Simulation summary

[HSEsol] RbSn2Cl5 (I4/mcm, #140): calculated band gap = 3.7 eV
[PBE] Ba4LaBiSe4 (P4/nmm, #129): energy of formation = -1.9 eV per atom
[r2SCAN] CrTe2 (Pa-3, #205): energy of formation = -0.3 eV per atom
[DD-r2SCANH] NaBF4 (P212121): excess of the least direct gap over the band gap by DD-r2SCANH = 0.00 eV
[a learned potential, harmonic, on a structure that the potential relaxed and DFT didn't] Sr2CuAlO4 (P4/mmm): lowest optical phonon at Γ (negative if imaginary) by a learned potential = 126 cm⁻¹, highest phonon at Γ without the LO shift by a learned potential = 699 cm⁻¹, lowest phonon among the waves that double the cell (negative if imaginary) by a learned potential = -74 cm⁻¹, most imaginary phonon (negative, or 0 if there is none) by a learned potential = -74 cm⁻¹, top of the phonon spectrum by a learned potential = 801 cm⁻¹
[r2SCAN] CsInH4 (P4/mmm): energy of formation = -0.1 eV per atom
[PBEsol+DMFT at 600 K] KBiFe2O5 (P2/c), double counting: following, kelvin: 600: magnetic ions' share of the states at the poorer edge of the gap by DMFT, taken as 0 if there is no gap or a wide band sets it = 33 %
[HSEsol] vacancy-ordered double perovskite Rb2TeCl6 (Fm-3m): net moment = 0.0 μB per atom